Simulation summary

Formula & Symmetry & System & Method & Remark & Result \\
\hline
CdS$_{2}$Sn & - & ultrathin sheet, with the lattice vectors of SnCdSe$_{2}$ & rSCAN & - & m$_{h}$* (harmonic average over directions) 0.672 m_e \\
Ge$_{7}$Ni$_{6}$Pd$_{2}$Si & Pm & (001) biaxial strain, ε = +1% & SevenNet-0 (machine-learned potential) & - & ΔE vs. the undeformed cell 1.082 meV per atom; ⟨σ$_{∥}$⟩ (tension positive) 1.217 GPa \\
AsIn$_{4}$PSb$_{2}$ & R3m & - & DFT-PBEsol & - & G$_{H}$ 22.30 GPa; modulus of elasticity (Hill average) 58.15 GPa; second-order elastic constant C$_{11}$ 82.26 GPa; second-order elastic constant C$_{12}$ 35.71 GPa; second-order elastic constant C$_{13}$ 29.29 GPa; second-order elastic constant C$_{33}$ 92.00 GPa \\
ordered Hg$_{0.5}$Zn$_{0.5}$Te & R3m & - & LAK & doubtful: it includes the strain energy of another functional's geometry & energy per atom referenced to the P3m1-ordered phase with 33% unlike pairs -0.323 meV per atom \\
ψ-Au$_{3}$In$_{2}$ & - & (0001) biaxial strain, ε = +1% & DFT-PBE & - & density of states N(E) averaged over approximately E$_{F}$ ± 0.2 eV 0.295 states/eV per atom; ΔE vs. the undeformed cell 1.913 meV per atom; ⟨σ$_{∥}$⟩ (tension positive) 1.396 GPa \\
Cr$_{2}$Cs$_{4}$S$_{5}$ & Cm & - & DFT (LDA) & doubtful: it includes the strain energy of another functional's geometry & enthalpy of formation -0.9 eV/atom \\
CaCd$_{2}$Cl$_{8}$Mg & P2/m & applied [010]–[100] shear of +3.38% & r2SCAN+D3(BJ) & doubtful & m$_{h}$* (harmonic average over directions) 1.607 m_e \\
MoNbO$_{5}$ & Amm2 & - & DFT-PBE & - & unit cell dimension a 3.822 Å; b-axis lattice constant 3.844 Å; unit-cell edge length c 13.11 Å; mass density 4.636 g cm⁻³; mean NN distance 1.905 Å; shortest O–neighbor distance in the first coordination shell 1.817 Å \\
Ga$_{2}$RuSc$_{4}$Zn & R$\bar{3}$m & -2.25% uniaxial deformation along [0001] & PET-OMAD-S (machine-learned potential) & - & V/N 17 Å3/atom \\
ordered W$_{0.5}$Mo$_{0.5}$Co$_{3}$ & P$\bar{6}$m2 & at a pressure of 15 GPa & DFT-PBE & - & unit cell dimension a 5.018 Å; unit-cell edge length c 4.022 Å; mass density 11.99 g cm⁻³; mean NN distance 2.452 Å; shortest W–neighbor distance in the first coordination shell 2.506 Å; distance from tungsten to the furthest atom in its first coordination sphere 2.509 Å \\
AlAs$_{2}$Br$_{2}$Nb & - & ultrathin sheet, in-plane strain: +0.8%, biaxial & DFT (LDA) & doubtful & electron affinity χ 5.2 eV \\
WV2MoO10 & P-4 & +2% uniaxial strain along [100], other dimensions held & DFT-HSE06 & - & calculated VBM–CBM gap 2.6 eV \\
WMo3Se8 & Pmm2 & +2.4% shear strain between [100] and [010] & optB86b-vdW & - & calculated VBM–CBM gap 0.7 eV \\
Ti3MoSe8 & P-6m2 & on the lattice of W3MoSe8 & rVV10 & - & density of states N(E) averaged over approximately E$_{F}$ ± 0.4 eV 0.416 states/eV per atom \\
AlN$_{6}$Sc$_{2}$Y$_{3}$ & P3m1 & +2.4% uniaxial deformation along [11$\bar{2}$0] & DFT-PBE & - & unit cell dimension a 3.302 Å; unit-cell edge length c 15.98 Å; mass density 5.067 g cm⁻³; mean NN distance 2.272 Å; shortest Sc–neighbor distance in the first coordination shell 2.276 Å; distance from scandium to the furthest atom in its first coordination sphere 2.334 Å \\
B1 AsLa & - & biaxially strained by +4.5% in the (001) plane, cell otherwise fixed & r2SCAN+D3(BJ) & - & calculated E$_{g}$ (direct) 0.513 eV \\